First-principles data

Compound; Space group; Case; Theory; Remark; Result
ordered Si0.125Ge0.875; No. 8; -; r2SCAN; -; volume 22 Å³ per atom
CdSbO2F; P21/m; +2% uniaxial strain along [010]; r²SCAN+D3(BJ); -; effective mass of electrons 1.41 m0
ordered K0.5Rb2.5CuBr2; No. 12; -; r²SCAN+SOC; doubtful; effective mass of electrons 0.76 m0
NaLi5S6; R32; -; PBEsol; -; enthalpy of formation -0.9 eV/atom
Hf2Te; C2/m; +2% biaxial strain in the (001) plane; PBEsol; -; volume 24 Å³ per atom
2H-TaLiSe2; -; -; PBEsol; -; enthalpy of formation -1.1 eV/atom
Ni2Co4Fe; No. 160; -0.5% biaxial strain in the (0001) plane; SevenNet-0 (machine-learned potential); -; "strain energy 0.652 meV atom⁻¹; average in-plane normal stress (+ tensile, − compressive) -2.043 GPa"
NbMoSi3C5; R3m; -; vdW-DF2; -; DOS within ~0.2 eV of E_F 0.413 states/eV per atom